When a perovskite superlattice with SrZrO3 and BaZrO3 layered parallel to the (001) plane (alternating 1 and 1 cation planes, zero stress) is calculated with DFT-LDA (remark: not checked against measurements), the energy relative to 0.5 perovskite SrZrO3 + 0.5 perovskite BaZrO3 is 52.3 meV per formula unit.